Calculated properties

| compound | symmetry | case | method | result | expt. |
|---|---|---|---|---|---|
| cubic Laves phase NdIr2 | - | - | PBEsol+SOC | magnetic moment 1.0 μB/atom | saturation moment per atom = 0.49 μB (cubic Laves) |
| rhombohedral LaTlS2 | No. 160 | - | PBEsol | elastic constant C13 28.05 GPa; elastic constant C33 55.77 GPa; elastic constant C44 14.98 GPa; Poisson's ratio (Hill average) 0.318; longitudinal speed of sound in a polycrystal 3.298 km/s; transverse speed of sound in a polycrystal 1.704 km/s | - |
| monoclinic Cs2Na2MgZnO4 | No. 5 | - | r2SCAN | highest zone-centre vibration of the computed cell 531.4 cm⁻¹; energy of mixing from CsNaZnO2 and CsNaMgO2 in the C2/c structure -2.396 meV/atom | - |
| BaZnO2 | Cmcm | -1% biaxial strain in the (010) plane | DD-r2SCANH | computed band gap 5.0 eV | - |